DFT results

| compound | symmetry | system | method | remark | result |
|---|---|---|---|---|---|
| wurtzite aluminum nitride | P6$_{3}$mc | nearest-neighbor H$_{i}$–Y$_{Al}$ pair, charge -1, Cs symmetry, local vibrational mode: the highest of 3, mainly a stretch of Y-H | r2SCAN | - | KE(defect H)/KE(mode) 0.98; angle between the c axis and the displacement of the defect H atom 83 ° |
| B4 zinc oxide | - | nearest-neighbor Li$_{i}$–Cu$_{Zn}$ pair, charge +1, C1 symmetry, local vibrational mode: the highest of 2, mainly a stretch of O-Li | r2SCAN | may lie within the host's longitudinal optical band | KE(defect Li)/KE(mode) 0.38; fraction of the mode's kinetic energy on one O atom 1.88 Å from the defect Li atom 0.34; angle between the c axis and the displacement of the defect Li atom 66 ° |
| A-type lanthanum oxide | - | nearest-neighbor Ge$_{La}$–Al$_{La}$ pair, charge -3, at a 4-fold site of O, C1 symmetry, local vibrational mode: the 2nd highest of 4, mainly a stretch of O-Al | r2SCAN | - | fraction of the mode's kinetic energy on one O atom 1.79 Å from the defect Al atom 0.52; fraction of the mode's kinetic energy on one O atom 1.80 Å from the defect Al atom 0.23; KE(defect Al)/KE(mode) 0.19; fraction of the mode's kinetic energy on one O atom 1.75 Å from the defect Al atom 0.03 |
| cubic Y2O3 | Ia-3 | interstitial H next to interstitial H, charge 0, C1 symmetry, local vibrational mode: the highest of 6, mainly a stretch of O-H | r2SCAN | the structure may be metastable in r2SCAN | mode localization (kinetic energy fraction) on the defect's H atom closest to O 0.94; fraction of the mode's kinetic energy on one O atom 0.98 Å from the defect H atom 0.06; tilt of the mode eigenvector away from a ⟨111⟩ direction at the defect H closest to O 10 ° |
| InGaZnO4 | P2/m | Al on Ga's site next to a vacancy of Ga, Ga and Zn ordered in rows, charge -3, C1 symmetry, local vibrational mode: the highest of 2 found about its light atoms, mainly a stretch of O-Al | r2SCAN | - | fraction of the mode's kinetic energy on one O atom 1.75 Å from the defect Al atom 0.66; KE(defect Al)/KE(mode) 0.28 |
| zinc-blende GaAs | F-43m | Be on Ga's site next to O on As's site, charge 0, C3v symmetry, local vibrational mode: the 3rd highest of 3, shared by the defect's O and Be | r2SCAN | - | 3rd largest fractional contribution to the mode kinetic energy among the 3 Ga neighbors 2.02 Å away from the O of the defect 0.02; KE(As)/KE(mode) for As at 2.21 Å from defect Be (3rd highest ratio of 3 such atoms) 0.02; angle of the mode eigenvector to a ⟨111⟩ axis at the defect's beryllium atom 0 ° |
| ZB indium phosphide | - | nearest-neighbor O$_{P}$–O$_{P}$ pair, charge +2, C2v symmetry, local vibrational mode: the 6th highest of 6, shared by the defect's O and O, in a phonon gap | r2SCAN | the structure may be metastable in r2SCAN | mode kinetic energy fraction on the 4th largest contributor of the 4 In neighbours 2.22 Å from the defect's O 0.03; displacement angle θ relative to ⟨111⟩ (other O of the two in the defect) 3 ° |
| wurtzite GaN | P63mc | Na on Ga's site, charge +1, C3v symmetry, local vibrational mode: the 2nd highest of 3, mostly of atoms other than the defect's Na, in a phonon gap | r2SCAN | the ground state's spin is unsure | KE(N)/KE(mode) for N at 2.21 Å from defect Na (maximum over 3 such atoms) 0.35; mode kinetic energy fraction on N at 2.21 Å from the defect Na atom (2nd highest value among 3 such neighbors) 0.24; KE(N)/KE(mode) for N at 2.21 Å from defect Na (3rd highest ratio of 3 such atoms) 0.13; fraction of the mode's kinetic energy on one N atom 2.24 Å from the defect Na atom 0.07; KE(defect Na)/KE(mode) 0.06 |
| B3 aluminum arsenide | - | nearest-neighbor V$_{As}$–C$_{As}$ pair, charge +2, Cs symmetry, local vibrational mode: the 8th highest of 8, mostly of atoms other than the defect's C, in a phonon gap | r2SCAN | the structure may be metastable in r2SCAN | fraction of the mode's kinetic energy on one Al atom 2.04 Å from the defect C atom 0.25; kinetic energy distribution (KED) fraction for the more strongly contributing of 2 Al atoms located 2.03 Å from the defect C 0.14; kinetic energy distribution (KED) fraction for the more weakly contributing of 2 Al atoms located 2.03 Å from the defect C 0.13; KE(defect C)/KE(mode) 0.07; fraction of the mode's kinetic energy on one Al atom 1.95 Å from the defect C atom 0.07; squared amplitude of the normalized mass-weighted eigenvector on an As atom close to the defect 0.06 |
| diamond-cubic Ge | Fd-3m | B on Ge's site next to Bi on Ge's site, at the measured lattice, charge 0, C3v symmetry, local vibrational mode: the 2nd highest of 2 | r2SCAN | - | KE(defect B)/KE(mode) 0.95; angle of the mode eigenvector to a ⟨111⟩ axis at the defect's boron atom 0 ° |
| bixbyite indium oxide | - | F$_{i}$, charge -1, C3 symmetry, local vibrational mode: the 2nd highest of 2, mostly of atoms other than the defect's F, 2-fold degenerate, in a phonon gap | r2SCAN | less sure, as it changed much in a smaller cell; may lie within the host's longitudinal optical band | KE(In)/KE(mode) for In at 2.23 Å from defect F (3rd highest ratio of 3 such atoms) 0.02 |
| 4H-silicon carbide | P6$_{3}$mc | nearest-neighbor O$_{i}$–Mg$_{Si}$ pair, 4H polytype, charge -1, Cs symmetry, local vibrational mode: the 2nd highest of 2, mostly of atoms other than the defect's O | r2SCAN | - | mode KE fraction on one C (1.36 Å from defect O) 0.76; squared amplitude of the normalized mass-weighted eigenvector on a nearby Si atom (larger value of 2 such atoms) 0.10; fraction of the mode's kinetic energy on a nearby Si atom (smaller contribution of 2 such atoms) 0.10 |
| zinc-blende ZnTe | - | nearest-neighbor V$_{Te}$–Al$_{Zn}$ pair, charge +1, Cs symmetry, local vibrational mode: the 4th highest of 4, mostly of atoms other than the defect's Al, in a phonon gap | r2SCAN | the structure may be metastable in r2SCAN | mode KE fraction on one Zn (2.60 Å from defect Al) 0.40; squared amplitude of the normalized mass-weighted eigenvector on a nearby Te atom (larger value of 2 such atoms) 0.15; fraction of the mode's kinetic energy on a nearby Te atom (smaller contribution of 2 such atoms) 0.15 |
| hafnium oxide (HfO$_{2}$) | Pca2$_{1}$ | nearest-neighbor H$_{i}$–La$_{Hf}$ pair, charge 0, C1 symmetry, local vibrational mode: the 2nd highest of 2, a bend or wag of H across its bond to O | r2SCAN | - | KE(defect H)/KE(mode) 0.92; fraction of the mode's kinetic energy on one O atom 0.97 Å from the defect H atom 0.04 |
| zinc-blende Si$_{0.5}$Ge$_{0.5}$ | - | nearest-neighbor V$_{Si}$–C$_{Si}$ pair, an ordered alloy, charge -1, Cs symmetry, local vibrational mode: the 2nd highest of 3 | r2SCAN | the ground state's spin is unsure; the cell may be too small | KE(defect C)/KE(mode) 0.93; mode KE fraction on one Ge (2.10 Å from defect C) 0.03; angle of the mode eigenvector to a ⟨100⟩ axis at the defect's carbon atom 27 ° |
| magnesium oxide (MgO) | Fm$\bar{3}$m | nearest-neighbor F$_{O}$–B$_{Mg}$ pair, charge +2, Cs symmetry, local vibrational mode: the 4th highest of 4 | r2SCAN | - | KE(defect B)/KE(mode) 0.58; fraction of the mode's kinetic energy on one O atom 1.40 Å from the defect B atom 0.08; kinetic energy distribution (KED) fraction for the more strongly contributing of 2 O atoms located 1.41 Å from the defect B 0.08; kinetic energy distribution (KED) fraction for the more weakly contributing of 2 O atoms located 1.41 Å from the defect B 0.08; angle of the mode eigenvector to a ⟨111⟩ axis at the defect's boron atom 2 ° |